B at a vacancy trap on the Mo sublattice of MoP (molybdenum phosphide) [P-6m2, No. 187] (B with 3 P and 3 Mo neighbors) was studied in RPBE on rescaled r²SCAN geometries (remark: not checked against measurements), where its binding energy of interstitial B to the vacancy (positive if they attract, without zero-point energy) equals 0.76 eV and its binding energy of interstitial B to the vacancy (positive if they attract, with zero-point energy from r2SCAN) equals 0.76 eV.
Within r2SCAN, B trapped at a vacancy of C in Ta2C [P-3m1] (B next to 6 Ta) (remark: not checked against measurements) is found to have a binding energy of interstitial B to the vacancy (positive if they attract, without zero-point energy) of 3.29 eV and a binding energy of interstitial B to the vacancy (positive if they attract, with zero-point energy) of 3.28 eV.